{"formula": "ZrCuSi2", "sg": "P4/nmm", "xc": "MACE-MPA-0 (machine-learned potential)", "remark": "without LO-TO splitting", "highest Γ-point phonon frequency [cm^-1]": 328}
{"formula": "Mg4BeSe2Te3", "sg": "Imm2", "xc": "MACE-MPA-0 (machine-learned potential)", "incompressibility [GPa]": 49}
{"formula": "InAl3Sb2As2", "sg": "P3m1", "xc": "DFT-PBEsol", "GH [GPa]": 26.72, "E_VRH [GPa]": 69.19, "second-order elastic constant C11 [GPa]": 92.88, "second-order elastic constant C12 [GPa]": 41.58, "second-order elastic constant C13 [GPa]": 30.60, "second-order elastic constant C33 [GPa]": 114.5}
{"formula": "Ra2SrS3 (radium strontium sulfide)", "sg": "Immm", "xc": "r2SCAN+rVV10", "remark": "doubtful", "directional harmonic mean hole mass ⟨1/mh*⟩⁻¹ [m_e]": 0.744}
{"formula": "SrCa2As2P", "sg": "Amm2", "xc": "r2SCAN+rVV10", "volume per atom [A^3/atom]": 26.8}
{"formula": "Co2Fe3 intermetallic", "sg": "C2/m", "case": "+2.4% (001) biaxial strain, out-of-plane dimension fixed", "xc": "DFT-r2SCAN", "total magnetic moment per atom [μ_B/atom]": 2.43}
{"formula": "Ba2TiSnO6 (barium titanium tin oxide)", "sg": "Fm-3m", "case": "at p = 3 GPa", "xc": "DFT-r2SCAN", "minimum optical phonon frequency ω_min at the Γ point (imaginary modes negative) [cm^-1]": 130.4, "directionally averaged lattice thermal conductivity κL at 300 K [W/(m K)]": 9.646, "isotopically pure lattice thermal conductivity κ_pure at 300 K, averaged over x, y and z [W/(m K)]": 9.762}
{"formula": "Ge5C3", "sg": "R3m", "xc": "TPSS", "DOS near EF (about ±0.2 eV) [states/eV per atom]": 0.153}
{"formula": "ordered AgI0.75Br0.25", "sg": "I-42m", "xc": "r2SCAN+D3(BJ)", "directional harmonic mean hole mass ⟨1/mh*⟩⁻¹ [m_e]": 0.496}
{"formula": "Zr3In2Si (zirconium indium silicide)", "sg": "P4/mmm", "case": "cell parameters taken from Zr3In2Al", "xc": "DFT (LDA)", "DOS near EF (about ±0.2 eV) [states/eV per atom]": 0.580}
{"formula": "Mo2CP", "sg": "P6_3/mmc", "xc": "DFT-PBEsol", "DOS near EF (about ±0.2 eV) [states/eV per atom]": 0.732, "GH [GPa]": 89.09, "E_VRH [GPa]": 235.2, "second-order elastic constant C11 [GPa]": 292.7, "second-order elastic constant C12 [GPa]": 118.8, "second-order elastic constant C13 [GPa]": 220.0}
{"formula": "ordered In0.5Ga0.5S0.75Se0.25", "sg": "P3m1", "xc": "r2SCAN+D3(BJ)", "volume per atom [A^3/atom]": 24.7}
{"formula": "NiCuSb2", "sg": "P-3m1", "case": "+1% biaxial strain in the (11-20) plane", "xc": "HSEsol", "calculated bandgap energy [eV]": 0.00}
{"formula": "NbPt", "sg": "P4/nmm", "xc": "DFT-PBEsol", "enthalpy of formation [eV per atom]": -0.42}
{"formula": "CuZn5 intermetallic", "sg": "R32", "xc": "DFT-r2SCAN", "DOS near EF (about ±0.2 eV) [states/eV per atom]": 0.155}
{"formula": "Pd3InSnBi intermetallic", "sg": "R3", "xc": "DFT-PBEsol", "incompressibility [GPa]": 104}
{"formula": "Mo2SnN (molybdenum tin nitride)", "sg": "R3m", "xc": "LDA+SOC", "remark": "doubtful: it includes the strain energy of another functional's geometry", "enthalpy of formation [eV per atom]": -0.24}
{"formula": "Au2NiIn intermetallic", "sg": "I4/mmm", "xc": "DFT-PBEsol", "minimum optical phonon frequency ω_min at the Γ point (imaginary modes negative) [cm^-1]": 69.98}
{"formula": "RbScIn2I6 (rubidium scandium indium iodide)", "sg": "R3", "xc": "PET-MAD-S 1.6 (machine-learned potential)", "GH [GPa]": 1.88, "E_VRH [GPa]": 5.32, "second-order elastic constant C11 [GPa]": 13.45, "second-order elastic constant C12 [GPa]": 11.82, "second-order elastic constant C13 [GPa]": 8.09, "second-order elastic constant C33 [GPa]": 11.08}
{"formula": "Sc2Hf2O7", "sg": "C2/m", "xc": "DFT-HSE06", "remark": "without LO-TO splitting", "highest Γ-point phonon frequency [cm^-1]": 930}
{"formula": "TaNb2Mo3", "sg": "Cmmm", "xc": "MACE-MPA-0 (machine-learned potential)", "minimum optical phonon frequency ω_min at the Γ point (imaginary modes negative) [cm^-1]": 116.9}
{"formula": "chalcostibite CuSbS2", "sg": "Pnma", "case": "+0.5% uniaxial strain along [001]", "xc": "DFT-PBEsol", "elastic strain energy [meV atom⁻¹]": 0.112, "stress along the uniaxial loading direction (positive for tension) [GPa]": 0.354}
{"formula": "rock salt HgO", "xc": "r2SCAN+SOC", "DOS near EF (about ±0.4 eV) [states/eV per atom]": 0.354}
{"formula": "ScWN3 (scandium tungsten nitride)", "sg": "Pmc2_1", "xc": "DFT-r2SCAN", "enthalpy of formation [eV per atom]": -1.06}
{"formula": "ordered Sn0.2Ge0.8", "sg": "R3m", "case": "at p = 3 GPa", "xc": "DFT (LDA)", "volume per atom [A^3/atom]": 23.0}
{"formula": "ordered Cs0.5Rb0.5AlS2", "sg": "C2", "case": "-2% [010] uniaxial strain", "xc": "MS0", "elastic strain energy [meV atom⁻¹]": 0.820, "stress along the uniaxial loading direction (positive for tension) [GPa]": -0.390}
{"formula": "V3Ga intermetallic", "sg": "Pm-3n", "case": "cell parameters taken from Nb3Ga", "xc": "DFT-r2SCAN", "DOS near EF (about ±0.2 eV) [states/eV per atom]": 1.210, "spin polarisation in the vicinity of the Fermi level [%]": -42.03, "largest on-site spin moment [μ_B]": 0.699}
{"formula": "WPd4 intermetallic", "sg": "I4/m", "xc": "MACE-MPA-0 (machine-learned potential)", "remark": "without LO-TO splitting", "highest Γ-point phonon frequency [cm^-1]": 200}
{"formula": "CaZnSn intermetallic", "sg": "P6_3mc", "case": "at p = 0.5 GPa", "xc": "DFT-HSE06", "calculated bandgap energy [eV]": 0.00}
{"formula": "La2Ga2TeSe3", "sg": "Pm", "xc": "PET-OMat-S (machine-learned potential)", "transverse wave speed cT in a polycrystalline solid [km s⁻¹]": 2.287, "Debye temperature from elastic constants [K]": 254.3}
{"formula": "LiZnSO4F", "sg": "C2/c", "xc": "DFT-HSE06", "enthalpy of formation [eV per atom]": -1.89}
{"formula": "Sn9C (tin carbide)", "sg": "R3m", "xc": "DFT-r2SCAN", "minimum optical phonon frequency ω_min at the Γ point (imaginary modes negative) [cm^-1]": 26.97}